## K2RbSbCl6 (Fm-3m)
GGA-PBEsol results
volume: 36.1 Å³ per atom

## HgZnS2 (P63mc), +0.75% uniaxial strain along [1-100]
GGA-PBE results
volume: 23.5 Å³ per atom

## MnFe2Ni (P4mm)
MEAM (force field) results
volume: 11.8 Å³ per atom

## NiCoSi4 (P4/mmm), -0.75% uniaxial strain along [100]
GGA-PBE results
volume: 13.0 Å³ per atom